Σ37 (610)[001] symmetric tilt grain boundary in fcc Au by RPBE (remark: not checked against measurements; a lower structure may exist) -> work of separation 0.99 J/m²